Calculated properties

| formula | symmetry | system | functional | remark | result |
|---|---|---|---|---|---|
| Ba4Sc3O10 | I4/mmm | (001) surface, ending in O over Ba | r²SCAN | - | scalar surface stress ½ Tr f (positive if tensile) 1.1 N/m |
| La2GaN3 | C2/c | Ga_N, 4e (0, 0.99, 0.25) | r²SCAN with HSE06 band edges | further charges may be stable | transition level (4+/2+) above E_v 1.43 eV; transition level (4+/2+) below E_c 1.20 eV; double donor level (2+/+) above E_v 1.43 eV; double donor level (2+/+) below E_c 1.19 eV; donor level (+/0) above E_v 1.47 eV; donor level (+/0) below E_c 1.16 eV |
| molybdenite (MoS2) | P63/mmc | Hf_Mo | DD-RSH-CAM | - | acceptor level (0/-) above E_v 0.28 eV; acceptor level (0/-) below E_c 1.20 eV; double acceptor level (-/2-) above E_v 0.80 eV; double acceptor level (-/2-) below E_c 0.67 eV |
| Cu2CdGeTeSe3 | Cm | V_Cu, in the growth environment that most promotes this defect | r²SCAN+rVV10 with HSE06 band edges | - | formation energy E_f of the defect with charge 0 for a Fermi level at the top of the valence band 0.48 eV; formation energy E_f of the defect with charge -1 for a Fermi level at the top of the valence band 0.52 eV |
| α-Mg2V2O7 | - | (001) surface, terminated by O (out of MgVO), with half a layer of O, MgV (out of MgVO) and O beneath, from the bulk band edges | HSE06 | - | VBM depth below vacuum 9.32 eV |
| SiSe2 | P21/c | F on Se's site, site 4e at 0.28 0.03 0.62 | DD-RSH-CAM | - | transition level (+/-) above E_v 2.43 eV; transition level (+/-) below E_c 1.34 eV |
| Ba2TiNbO6 | Fm-3m | (110) surface, terminated by half a layer of O, with Ba2TiNbO2 beneath | r²SCAN | - | Δz of surface O (positive away from the slab center) -0.12 Å |
| BaCu2SnSe4 | Ama2 | (100) surface, terminated by half a layer of Ba, with Se beneath | r²SCAN+rVV10 | - | Δz of surface Ba (positive away from the slab center) -0.49 Å |
| wurtzite-derived MgGeN2 | - | V_Ge^{0}, in the germanium-rich limit | r²SCAN | - | variation of the total magnetic moment 0.0 μ_B |
| Ca2Sb2S5 | P21/c | Ca_Sb, Wyckoff site 4e at 0.38, 0.66, 0.95, growth conditions giving the lowest defect formation energy | r²SCAN+rVV10 with HSE06 band edges | further charges may be stable | midgap formation energy 0.62 eV |
| Mg2Al2S5 | P-3m1 | Si_Al | HSE06 | - | transition level (+/-) above E_v 1.80 eV; transition level (+/-) below E_c 1.14 eV |
| MgGa2O4 | P4122 | N_O, on the 8d position, fractional coordinates 0.26, 0.49, 0.99 | r²SCAN with HSE06 band edges | - | unpaired electron number in the q = +1 state 2; unpaired electron number in the q = 0 state 1; unpaired electron number in the q = -1 state 0.00 |